TiPd3Zn2H in P4/mmm was studied in linear response in PBEsol, where its λ_ep equals 0.35.
MgTiRh2 in Fm-3m was studied in linear response in PBEsol, where its λ_ep equals 0.06.
SiP in Fm-3m was studied in linear response in PBEsol, where its λ_ep equals 0.58.
Within linear response in PBEsol, Ti4CN3 in Pm-3m is found to have a λ_ep of 0.52.
δ-YH2 in Fm-3m was studied in linear response in r²SCAN, where its λ_ep equals 0.30.
Within linear response in r²SCAN, TiNb2 in C2/m is found to have a λ_ep of 1.16.
Within linear response in PBEsol, BaAu in Pm-3m is found to have a λ_ep of 0.53.
Li2BaGe2 in I4/mmm was studied in linear response in PBEsol, where its λ_ep equals 0.61.
Within linear response in PBEsol, epsilon-NiIn in P6/mmm is found to have a λ_ep of 0.18.
Mg3ZrN in P3m1 was studied in linear response in r²SCAN, where its λ_ep equals 0.21.
Within linear response in r²SCAN, SrPtC3 in P6/mmm is found to have a λ_ep of 0.25.
PtCuAl2 in Fm-3m was studied in linear response in r²SCAN, where its λ_ep equals 0.39.
Hf2ZnH2 in I4/mmm was studied in linear response in PBEsol, where its λ_ep equals 0.32.
CuAu5 in P4/mmm was studied in linear response in PBEsol, where its λ_ep equals 0.18.
PdCdSb in F-43m was studied in linear response in PBEsol, where its λ_ep equals 0.36.
Within linear response in PBEsol, Pd2AgH2 in I4/mmm is found to have a λ_ep of 0.53.
Within linear response in PBEsol, LaLuZn2 in Fm-3m is found to have a λ_ep of 1.01.
Within linear response in r²SCAN, CuSiP2 in I-42d is found to have a λ_ep of 0.65.
Within linear response in PBEsol, ZrTa3C4 in P4/mmm is found to have a λ_ep of 0.73.
AcAuHg in P-6m2 was studied in linear response in PBEsol, where its λ_ep equals 0.47.
Within linear response in PBEsol, 1T-Nb2CS2 in P-3m1 is found to have a λ_ep of 0.46.
Within linear response in PBEsol, Y2AsI2 in P-3m1 is found to have a λ_ep of 0.20.
Within linear response in PBEsol, Mo2AlB in P63/mmc is found to have a λ_ep of 0.36.
Within linear response in PBEsol, Ac2Rh3Zn in R-3m is found to have a λ_ep of 0.42.